Calculated properties

Calculations on N migration by the interstitial mechanism in Pd2Si [P-62m] (in the slowest direction, within the (001) plane) with RPBE + harmonic transition-state theory on rescaled r²SCAN geometries and vibrations (remark: not checked against measurements; one saddle of the network is mostly a move of host atoms, with an assumed prefactor) yield a log10 diffusivity (m²/s, T = 100 °C) of -28.8, a log10 diffusivity (m²/s, T = 400 °C) of -19.1, a log10 diffusivity (m²/s, T = 800 °C) of -14.5, an activation energy for diffusion from the Arrhenius slope at 400 °C of 1.62 eV and a log₁₀ of the diffusivity prefactor in m²/s at 400 °C of -6.9.

With r²SCAN + harmonic transition-state theory, we obtain for F migration by the interstitial mechanism in TaSi2 [P6222] (in the slowest direction, nearly isotropic) (remark: not checked against measurements; most of the impurity would be trapped at vacancies, so a measured diffusivity would be lower) a log10 diffusivity (m²/s, T = 100 °C) of -14.6, a log10 diffusivity (m²/s, T = 400 °C) of -11.0, a log10 diffusivity (m²/s, T = 800 °C) of -9.4, an activation energy for diffusion from the Arrhenius slope at 400 °C of 0.60 eV and a log₁₀ of the diffusivity prefactor in m²/s at 400 °C of -6.5.

With RPBE + harmonic transition-state theory on rescaled r²SCAN geometries and vibrations, we obtain for helium diffusing interstitially in orthorhombic NiSi [Pnma] (on the way He takes a site of Si and pushes that atom out, in the slowest direction, along [100]) (remark: not checked against measurements; most of the impurity would be trapped at vacancies, so a measured diffusivity would be lower) a log10 diffusivity (m²/s, T = 100 °C) of -19.5, a log10 diffusivity (m²/s, T = 400 °C) of -13.5, a log10 diffusivity (m²/s, T = 800 °C) of -10.7, an activation energy for diffusion from the Arrhenius slope at 400 °C of 1.00 eV and a log₁₀ of the diffusivity prefactor in m²/s at 400 °C of -6.0.

With r²SCAN + harmonic transition-state theory, we obtain for oxygen diffusing interstitially in tetragonal Ru2Al3 [I4/mmm] (in the slowest direction, along [001]) (remark: not checked against measurements) a log10 diffusivity (m²/s, T = 100 °C) of -39.3, a log10 diffusivity (m²/s, T = 400 °C) of -24.5, a log10 diffusivity (m²/s, T = 800 °C) of -17.6, an activation energy for diffusion from the Arrhenius slope at 400 °C of 2.46 eV and a log₁₀ of the diffusivity prefactor in m²/s at 400 °C of -6.0.

Calculations on oxygen diffusing interstitially in cubic AuAl2 [Fm-3m] with r²SCAN+rVV10 + harmonic transition-state theory on rescaled r²SCAN geometries and vibrations (remark: not checked against measurements) yield a log10 diffusivity (m²/s, T = 100 °C) of -10.8, a log10 diffusivity (m²/s, T = 400 °C) of -9.2, a log10 diffusivity (m²/s, T = 800 °C) of -8.5, an activation energy for diffusion from the Arrhenius slope at 400 °C of 0.26 eV and a log₁₀ of the diffusivity prefactor in m²/s at 400 °C of -7.2.

With r²SCAN+rVV10 + harmonic transition-state theory on rescaled r²SCAN geometries and vibrations, we obtain for Cl migration by the interstitial mechanism in RuSi [Pm-3m] (remark: not checked against measurements; the small cell strains the interstitial, raising its energy; the small cell strains the saddle, raising its energy; most of the impurity would be trapped at vacancies, so a measured diffusivity would be lower) a log10 diffusivity (m²/s, T = 100 °C) of -17.2, a log10 diffusivity (m²/s, T = 400 °C) of -12.5, a log10 diffusivity (m²/s, T = 800 °C) of -10.3, an activation energy for diffusion from the Arrhenius slope at 400 °C of 0.78 eV and a log₁₀ of the diffusivity prefactor in m²/s at 400 °C of -6.6.

With r²SCAN + harmonic transition-state theory, we obtain for an extra N atom in amorphous WSi2 (mean over cells, no tunneling) (remark: not checked against measurements; for H in metallic glasses such barriers are mostly above the measured ones; a learned potential made the glass; may be off by several orders of magnitude) a log₁₀[D(25 °C)/(m²/s)] of -44.1, a log₁₀[D(100 °C)/(m²/s)] of -36.6 and a log₁₀[D(400 °C)/(m²/s)] of -23.3.

With RPBE + harmonic transition-state theory on rescaled r²SCAN geometries and vibrations, we obtain for O migration by the interstitial mechanism in HfN [Fm-3m] (remark: not checked against measurements; most of the impurity would be trapped at vacancies, so a measured diffusivity would be lower) a log10 diffusivity (m²/s, T = 100 °C) of -35.4, a log10 diffusivity (m²/s, T = 400 °C) of -22.2, a log10 diffusivity (m²/s, T = 800 °C) of -16.0, an activation energy for diffusion from the Arrhenius slope at 400 °C of 2.20 eV and a log₁₀ of the diffusivity prefactor in m²/s at 400 °C of -5.7.